Simulation summary

Within PBE, Pb2ZrHfO6 in Pmm2 (+1.6% uniaxial strain along [001], other dimensions held) (remark: doubtful) is found to have a reciprocal of the direction-averaged inverse hole effective mass of 0.622 m₀.